LDA predicts that CdAg5Mg4 [P4/mmm] has a calculated band gap Eg of 0.0 eV.